AM05 run on CdZnTe2 (P-4m2) (remark: without LO-TO splitting) finished: ω_max(Γ) = 176 cm^-1
r2SCAN meta-GGA run on InCuSc2O4 (P-6m2) (remark: without LO-TO splitting) finished: ω_max(Γ) = 717 cm^-1
DFT-LDA run on CrI3, sheet (remark: without LO-TO splitting) finished: ω_max(Γ) = 268 cm^-1
PET-OMAD-S (machine-learned potential) run on MoZr2TiSi8 (Amm2) (remark: without LO-TO splitting) finished: ω_max(Γ) = 449 cm^-1